Calculated properties

Task: estimate the HSE06 hybrid DFT result for Hf_Zr–Y_Zr in baddeleyite (ZrO2) (charge +1, spin 1, about C1 symmetry, nucleus: O with 2 Zr at 2.01 to 2.14 Å and 1 Y at 2.17 Å, 2.83 Å from the atom with the most spin).
Answer: ¹⁷O HFC principal value A_ii (lowest in magnitude) -0.14 MHz, ¹⁷O A-tensor eigenvalue of intermediate magnitude -1.25 MHz, principal component of A(¹⁷O) with the largest absolute value -9.34 MHz and core-polarization contribution to the ¹⁷O isotropic hyperfine coupling constant 2.72 MHz

Task: estimate the HSE06 hybrid DFT result for Al_Hf–Sn_Hf in monoclinic HfO2 (P21/c, no. 14) (charge 0, spin 1/2, about C1 symmetry, nucleus: O with 1 Sn at 2.04 Å and 2 Hf at 2.07 to 2.17 Å, 2.77 Å from the atom with the most spin) (remark: a lower, rearranged state exists).
Answer: ¹⁷O HFC principal value A_ii (lowest in magnitude) -0.12 MHz, ¹⁷O A-tensor eigenvalue of intermediate magnitude -0.41 MHz, principal component of A(¹⁷O) with the largest absolute value -17.2 MHz and core-polarization contribution to the ¹⁷O isotropic hyperfine coupling constant 4.43 MHz